Computed values

formula  symmetry  method  result
monoclinic SnLiRbTe₂  No. 12  r2SCAN+rVV10  normalized first moment of the occupied Te 5s projected density of states about the VBM -10.47 eV; Te 5p orbital occupancy per atom 4.8; normalized first moment of the occupied Te 5p projected density of states about the VBM -1.79 eV
orthorhombic CdBiS₂Cl  No. 62  r2SCAN meta-GGA  normalized first moment of the occupied S 3p projected density of states about the VBM -1.96 eV; Cl 3p orbital occupancy per atom 5.7; normalized first moment of the occupied Cl 3p projected density of states about the VBM -2.29 eV
orthorhombic AgKSiAs₂  No. 67  r2SCAN+rVV10  normalized first moment of the occupied As 4s projected density of states about the VBM -10.57 eV; As 4p orbital occupancy per atom 3.9; normalized first moment of the occupied As 4p projected density of states about the VBM -2.85 eV
CsBaPS4  Pnma  r2SCAN+rVV10  normalized first moment of the occupied S 3p projected density of states about the VBM -2.01 eV